r²SCAN gives MgPd2Pt5 (I4/mmm, tetragonal) a mean Bader charge (Mg) of 1.66 e, a mean Bader charge (Pd) of 0.09 e and a mean Bader charge (Pt) of -0.37 e.

r2SCAN+rVV10 gives Zn3MnCr8Te16 (R3m, rhombohedral) a mean Bader charge (Zn) of 0.59 e, a mean Bader charge (Mn) of 0.94 e, a mean Bader charge (Cr) of 1.04 e and a mean Bader charge (Te) of -0.69 e.

r²SCAN predicts that La6Zn3Al (P2_1/m, monoclinic) has a mean Bader charge (La) of 0.88 e, a mean Bader charge (Zn) of -1.25 e and a mean Bader charge (Al) of -1.51 e.

r2SCAN+rVV10 predicts that C6H10Cl6N4Sn (P2_1/c, monoclinic) has a mean Bader charge (Sn) of 2.15 e, a mean Bader charge (C) of 0.65 e, a mean Bader charge (N) of -1.34 e, a mean Bader charge (H) of 0.32 e and a mean Bader charge (Cl) of -0.64 e.

r2SCAN+rVV10 predicts that CeNdH2Br4 (P-6m2, hexagonal) has a mean Bader charge (Ce) of 1.88 e, a mean Bader charge (Nd) of 1.95 e, a mean Bader charge (H) of -0.60 e and a mean Bader charge (Br) of -0.66 e.

r2SCAN+U gives LiWP2O7 (P2_1, monoclinic) a mean Bader charge (Li) of 0.92 e, a mean Bader charge (W) of 2.17 e, a mean Bader charge (P) of 3.89 e and a mean Bader charge (O) of -1.55 e.

r²SCAN gives Y2IrSn (P4/mmm) a mean Bader charge (Y) of 1.60 e, a mean Bader charge (Ir) of -1.99 e and a mean Bader charge (Sn) of -1.21 e.

r²SCAN predicts that AuAlSn (P4/nmm, tetragonal) has a mean Bader charge (Au) of -2.18 e, a mean Bader charge (Al) of 1.87 e and a mean Bader charge (Sn) of 0.31 e.

r²SCAN predicts that Y2AuZn (P4/mmm, tetragonal) has a mean Bader charge (Y) of 1.61 e, a mean Bader charge (Au) of -1.84 e and a mean Bader charge (Zn) of -1.38 e.

r2SCAN+rVV10 gives K3NaAg2P2 (Pm, monoclinic) a mean Bader charge (K) of 0.74 e, a mean Bader charge (Na) of 0.81 e, a mean Bader charge (Ag) of -0.23 e and a mean Bader charge (P) of -1.29 e.

r²SCAN predicts that Pd6In5Sn (Cmmm) has a mean Bader charge (Pd) of -0.59 e, a mean Bader charge (In) of 0.61 e and a mean Bader charge (Sn) of 0.51 e.

r2SCAN+U predicts that LiAgMnCl6 (P-31c) has a mean Bader charge (Li) of 0.91 e, a mean Bader charge (Ag) of 0.77 e, a mean Bader charge (Mn) of 1.64 e and a mean Bader charge (Cl) of -0.55 e.

r2SCAN+rVV10 predicts that C16H8Ag2F6N2O4 (C2/c, monoclinic) has a mean Bader charge (Ag) of 0.70 e, a mean Bader charge (C) of 0.59 e, a mean Bader charge (O) of -1.24 e, a mean Bader charge (N) of -1.27 e, a mean Bader charge (H) of 0.10 e and a mean Bader charge (F) of -0.68 e.

r2SCAN+rVV10 predicts that Rb3ScTh2Te6 (C2/m, monoclinic) has a mean Bader charge (Rb) of 0.76 e, a mean Bader charge (Sc) of 1.63 e, a mean Bader charge (Th) of 1.91 e and a mean Bader charge (Te) of -1.29 e.

r²SCAN predicts that Ti8Ga4CN3 (P-3m1, trigonal) has a mean Bader charge (Ti) of 1.47 e, a mean Bader charge (Ga) of -1.00 e, a mean Bader charge (C) of -2.05 e and a mean Bader charge (N) of -1.91 e.

r2SCAN+rVV10 predicts that Ca3GeAs4 (Pnma, orthorhombic) has a mean Bader charge (Ca) of 1.44 e, a mean Bader charge (Ge) of 0.36 e and a mean Bader charge (As) of -1.17 e.